Calculated properties

initially bare Si(100), with buckled dimers (p(2×2)), after adsorbing 1.7 Br per nm², 1.18 nm² cell; r2SCAN+rVV10 (remark: this method missed its lab check on level shifts); VBM of the upper half of the slab vs. vacuum: -5.56 eV; lowest unoccupied state in the upper half of the slab, referenced to the vacuum level: -5.01 eV